First-principles data

r2SCAN gives MgCdZnAs2 (I4_1/acd) a total magnetic moment per atom of 0.0 μB per atom.